Computed values

LDA predicts that a (110) slab of V$_{2}$NiCu (P4/mmm) (7.0 Å slab) has an electron work function of 4.50 eV. LDA gives Sc$_{2}$IrPt (P4/mmm) a mean Fermi speed of 5.716 10⁵ m/s. r²SCAN gives a (100) slab of Sr$_{4}$SbTe$_{2}$Cl (I4/mmm) (13.0 Å slab) an electron affinity χ of 2.33 eV. mBEEF gives BaMg2AuAg (I4mm) an average DOS within approximately ±0.2 eV of the Fermi level of 0.472 states/eV per atom. r²SCAN+SOC predicts that the neutral point defect V$_{Mo}$ (site 1 of 2) in Ta$_{3}$Nb$_{2}$Mo$_{2}$P$_{7}$ (P3m1) (periodic cell with 42 atoms) has an average DOS within approximately ±0.4 eV of the Fermi level of 0.325 states/eV per atom. r²SCAN gives the (10-11) surface of CoSb2O6 (P-31m) (9.4 Å film) (remark: not the ground state) an electron affinity χ of 5.64 eV. r²SCAN gives the neutral point defect V$_{Te}$ (next to 2 Bi and 4 In) in In$_{3}$BiTe$_{4}$ (I4/mmm) (32-atom supercell, referenced to the pure elements) a defect formation energy of 1.29 eV. PBEsol gives BaCo$_{2}$P$_{4}$ (I4/mmm) an average DOS within approximately ±0.4 eV of the Fermi level of 0.603 states/eV per atom. PBEsol gives TaCo$_{4}$ (I4/m) a net magnetization of 0.66 μB per atom. PET-OMat-S (machine-learned potential) gives MgSc$_{2}$SnSi (Pmc2$_{1}$) a formation enthalpy of -0.55 eV/atom. HSEsol+SOC gives HfNbAg (P4/nmm) a computed electronic band gap of 0.00 eV. r²SCAN gives the point defect Nb$_{Ti}$ (next to 7 Al and 7 Ti) in Ti$_{3}$Al$_{2}$ (R-3m) (site fraction 1/21) a unit-cell parameter a of 4.488 Å, a lattice parameter c of 14.21 Å, an average distance from the impurity site to the 14 nearest atoms of 2.961 Å and a volume change per atom of 0.086 %.